Compound & Case & Theory & Result \\
\hline
gas-phase abstraction from MoO2I2 by SiCl3 to form MoO2I and SiCl3I & - & ωB97X-D3(BJ) & Mo–I interatomic distance for the bond that reacts in the first reactant 2.57 angstrom; Mayer bond order of the first reactant's reacting molybdenum–iodine bond 1.12; Hirshfeld charge of Mo in the first reactant 0.75 e \\
protonolysis reaction MoBr4(g) + HI(g) → MoBr3I(g) + HBr(g) & - & ωB97X-D3(BJ) & r(Mo–I) for the bond formed in the first product 2.54 angstrom; MBO of the newly formed Mo–I bond in product 1 1.28; partial atomic charge (Hirshfeld) on Mo in product 1 0.45 e; interatomic distance R(H-Br) of the newly created bond in the second product 1.42 angstrom; Mayer bond order of the new H-Br bond in the second product 0.99 \\
pre-reaction complex of the gas-phase insertion MoO2I2 + SiF2 → MoO2(SiF2I)I & spin multiplicity 1 & ωB97X-D3(BJ) & distance between the Mo and I atoms whose bond is broken in the reaction 2.55 angstrom; Mayer bond order of the Mo–I bond broken in the reaction 1.24; r(Mo–Si) for the bond made in the reaction 3.14 angstrom; Mo–Si Mayer BO (bond made in the reaction) 0.13; r(Si–I) for the bond made in the reaction 4.27 angstrom; Si–I Mayer BO (bond made in the reaction) 0.00 \\
pre-reactive complex for the silylation reaction MoI4 + SiH4 → Mo(SiH3)I3 + HI in the gas phase & triplet multiplicity & ωB97X-D3(BJ) & distance between the Mo and I atoms whose bond is broken in the reaction 2.53 angstrom; Mayer bond order of the Mo–I bond broken in the reaction 1.28; distance between the H and Si atoms whose bond is broken in the reaction 1.48 angstrom; Mayer bond order of the H–Si bond broken in the reaction 0.94; r(Mo–Si) for the bond made in the reaction 4.41 angstrom; Mo–Si Mayer BO (bond made in the reaction) 0.00 \\
ligand-exchange pathway from MoI4 + AlCl3 to MoClI3 + AlCl2I in the gas phase & - & ωB97X-D3(BJ) & Mo–I interatomic distance for the bond that reacts in the first reactant 2.53 angstrom; Mayer bond order of the first reactant's reacting molybdenum–iodine bond 1.28; Hirshfeld charge of Mo in the first reactant 0.34 e; reacting Al-Cl bond distance in reactant 2 2.07 angstrom; Mayer bond order of the reacting Al-Cl bond in the second reactant 1.27; Hirshfeld charge at the Al center of the second reactant 0.54 e \\
gaseous MoI4 & - & PBE0-D3(BJ) & Mo-I bond distance, center to ligand 2.566 angstrom; IAO atomic charge at the Mo center 0.68 e; q_Bader(Mo), central atom 1.24 e \\